First-principles data

tetragonal CoRuAl in I4mm, no. 107 / revTPSS / density of states within about 0.2 eV of the Fermi level 0.660 states/eV per atom / mean Fermi velocity 3.249 10⁵ m/s / spin polarisation near the Fermi level 20.35 % / largest spin moment on one atom 1.439 μB